Formula, Case, Method, Remark, Bader charge of Ir (ground state) [e], "Bader charge of Ir (with the core hole, counting its charge) [e]"
"Ir(111), with a quarter layer of O in fcc hollows (2×2)", "surface Ir atom (bonded to 9 Ir, and to Cl and W of the adsorbate; 1.2 Å below the adsorbate-free surface's top heavy atom) beside reacted WOCl4 (split into Cl3OW (on Ir and O) and Cl (on Ir)), coverage 0.98 per nm²", r2SCAN on r2SCAN+rVV10 geometries, other products may be lower, -0.05, -0.19